Calculated properties

## Al₂CuLiS₄ (Pc)
r2SCAN results
net spin moment: 0.00 μ_B/atom

## Pd₅B₂ (P-3m1)
r2SCAN results
net spin moment: 0.00 μ_B/atom

## Ir₅B₂P (I4/mcm)
r2SCAN results
net spin moment: 0.00 μ_B/atom

## CuAuAl2O4 (R-3m)
HSE06 results
net spin moment: 0.00 μ_B/atom

## Al₇Ta₆ (R-3m)
r2SCAN results
net spin moment: 0.00 μ_B/atom

## Be₈CaN₆ (I-4)
r2SCAN results
net spin moment: 0.00 μ_B/atom

## Cs3BS3 (R-3c)
r2SCAN results
net spin moment: 0.00 μ_B/atom

## ZnCsAsO₄ (P2₁/c)
r2SCAN results
net spin moment: 0.00 μ_B/atom

## Na2Pb(OH)6 (R-3)
r²SCAN+rVV10 results
net spin moment: 0.00 μ_B/atom

## VCoLa₂O₆ (P2₁/c)
r2SCAN results
remark: the magnetic order is undecided
net spin moment: 0.20 μ_B/atom

## Au₈Sc₆LaBaGe₈ (P3)
r2SCAN results
net spin moment: 0.00 μ_B/atom

## ordered BSe₀.₅S₀.₅ (R3m)
r²SCAN+rVV10 results
net spin moment: 0.00 μ_B/atom